Computed values

HSE06 run on MnPt3O8 in R-3m finished: computed band gap = 2.56 eV
PBEsol run on Sn2Pb2HgSe5 in Cm finished: volume = 26.6 Å³/atom
vdW-DF3-opt1 run on Sc4RhAu2Ga in R-3m finished: density of states within about 0.2 eV of the Fermi level = 0.663 states/eV per atom
r²SCAN+rVV10 run on TaSn3Se8 in P-3m1 (remark: doubtful: it includes the strain energy of another functional's geometry) finished: formation energy = -0.52 eV/atom
AM05 run on MgMnSe2 in P-4m2 finished: electron effective mass = 1.78 m_e
PBEsol run on Ti2Ir4Ni2B in I4/mmm finished: density = 14.39 g/cm³, mean distance to the nearest neighbour = 2.151 Å, lattice constant a = 5.556 Å, lattice constant c = 7.421 Å, mean distance from the Ir site to its first shell of neighbours = 2.034 Å
PBEsol run on SrNi2Ga5 in Immm finished: density = 6.830 g/cm³, mean distance to the nearest neighbour = 2.454 Å, lattice constant a = 3.969 Å, lattice constant b = 6.944 Å, lattice constant c = 9.768 Å, mean distance from the Ni site to its 7 nearest neighbours = 2.433 Å
HSE12 run on ZrNbSi2 in P-6m2, under an applied pressure of 5 GPa finished: computed band gap = 0.00 eV
r2SCAN run on Sr4Sn3Si in Pmm2, +3% uniaxial strain along [001] finished: volume = 33.8 Å³/atom
MEAM (force field) run on Mn5Ni in Amm2 finished: volume = 12.2 Å³/atom
MACE-MPA-0 (machine-learned potential) run on TaNbV2C3 in R3m finished: volume = 11.3 Å³/atom
r2SCAN run on BaBi2O4 in Fd-3m, in the BaLu2O4 lattice finished: mean distance to the nearest neighbour = 2.325 Å, mean distance from the Bi site to its 6 nearest neighbours = 2.318 Å
HSE06 run on Fe8GaC4 in I4/m finished: largest spin moment on one atom = 2.272 μB
LDA run on Cs2CaCu2S4 in C2/m finished: formation energy = -1.21 eV/atom
PET-OMat-S (machine-learned potential) run on Sn4Ge2S3Te3 in P3m1 finished: volume = 27.4 Å³/atom
mBEEF run on ordered Sc0.5Ga0.5Y3N4 in P3m1 finished: computed smallest direct gap = 1.493 eV
HSE12s run on SnPtS4 in Imma finished: computed smallest direct gap = 1.990 eV
PBEsol+SOC run on alpha-Sr2VO4 in I4/mmm, under biaxial strain of -1.5% in the (100) plane finished: density of states within about 0.2 eV of the Fermi level = 0.335 states/eV per atom, largest spin moment on one atom = 0.755 μB, largest orbital moment on one atom, in size = 0.023 μB
PET-OMat-S (machine-learned potential) run on Ge6O in P-31m finished: elastic constant C11 = 67.71 GPa, elastic constant C12 = 61.13 GPa, elastic constant C13 = 60.25 GPa, elastic constant C33 = 78.59 GPa, elastic constant C44 = -9.34 GPa
PET-OMAD-S (machine-learned potential) run on PtPdAuGa in P4mm finished: volume = 15.0 Å³/atom
HSE06 run on InGa4P3Sb2 in Imm2, on the lattice of InGa4As3Sb2 finished: computed smallest direct gap = 0.458 eV
PET-OMat-S (machine-learned potential) run on Li2HPSe4 in P1 finished: shear modulus (Hill average) = 8.26 GPa, Young's modulus (Hill average) = 21.27 GPa, Poisson's ratio (Hill average) = 0.288, longitudinal speed of sound in a polycrystal = 2.879 km/s, transverse speed of sound in a polycrystal = 1.572 km/s, elastic Debye temperature = 185.0 K
PET-OMat-S (machine-learned potential) run on Nb3Mo3PbGe in R3, +1% uniaxial deformation along [0001] finished: volume = 17.4 Å³/atom
HSEsol run on In2PSb in P-4m2, at 4.5 GPa finished: computed band gap = 0.00 eV